Computed values

Q: What does r2SCAN meta-GGA give for an O atom (bonded to 2 Ga and 1 Zn; 3.07 Å from the defect) at an O vacancy (charge +2; the missing O was bonded to 1 In, 1 Ga and 1 Zn; nearest metals In at 2.3 Å, Zn at 2.4 Å, Ga at 2.8 Å, In at 3.1 Å and Ga at 3.4 Å) in a-InGaZnO4 at a low density of 5.24 g/cm³ (remark: not checked against measurements; a learned potential made the glass; without the cell's charged background, about 0.2 eV higher per unit of positive charge; with the core hole its sign may differ)?
A: The initial-state O 1s binding energy relative to the average for oxygen in the defect-free film is 0.87 eV and the initial-state contribution to the O 1s binding energy shift, referenced to the same atom with no defect present is 0.46 eV.